interstitial oxygen close to the interface of SiO$_{2}$ with the (1$\bar{1}$00) face of 4H-SiC, depth of 0.1 Å in amorphous SiO$_{2}$ from interface 2, 3 Si neighbor(s) in charge state +2, 2 Si neighbor(s) in charge state -2 / DFT-HSE06 (remark: one site in one model; the defect moves or rebonds away from this site; its depth differs with its charge) / net spin moment (charge state +2): 0.00 μB / length of the O atom's shortest bond, to Si (charge state +2): 1.770 Å / intrinsic atomic orbital (IAO) charge of the O atom (charge state +2): -0.79 e